First-principles data

According to r2SCAN+rVV10, a (1 1 0)-oriented VCr2Mn surface (F-43m) (4.0 Å thick) (remark: doubtful: the run may have ended in a false, metastable or unconverged electronic or spin state) has a net magnetic moment of 2.22 μB/atom.
At the r2SCAN+rVV10 level, a (0 1 0)-oriented FePt3Ni4 surface (Immm) (7.5 Å thick) shows a net magnetic moment of 0.98 μB/atom.
At the r2SCAN level, Co3GaIn3 (R-3m) shows a net magnetic moment of 0.23 μB/atom.
At the PBEsol level, CeY2In3 (P4/mmm) (remark: doubtful) shows a net magnetic moment of 0.09 μB/atom.
At the PBEsol level, a (0 1 0)-oriented V2Se3 surface (Cm) (15.5 Å thick) shows a net magnetic moment of 0.13 μB/atom.
At the r2SCAN+SOC level, Gd2B3C2 (Cmmm) shows a net magnetic moment of 2.04 μB/atom.
According to PBEsol, a (1 1 0)-oriented Ti3Pd2 surface (P4/mmm) (8.0 Å thick) (remark: doubtful: two programs disagree under PBEsol) has a net magnetic moment of 0.00 μB/atom.
At the r2SCAN level, a slab cut parallel to the (11-20) plane of YIr2O6 (~10 Å thick, indexed on the ordered crystal's axes) (remark: not the ground state) shows a net magnetic moment of 0.11 μB/atom.
At the PBEsol level, FeCo2Ni5 (Cmmm) shows a net magnetic moment of 1.13 μB/atom.
At the HSE06 level, a (1 1 0)-oriented Cs2TlRuF6 surface (Fm-3m) (9.8 Å thick) shows a net magnetic moment of 0.10 μB/atom.
At the r2SCAN+D3(BJ) level, a two-dimensional crystal of V2Sn3Se10 (C2/m) (number of layers: 2) shows a net magnetic moment of 0.14 μB/atom.
At the HSE06 level, a slab cut parallel to the (100) plane of ZrAu2 (about 7 Å thick, with copper in place of the outermost gold) shows a net magnetic moment of 0.19 μB/atom.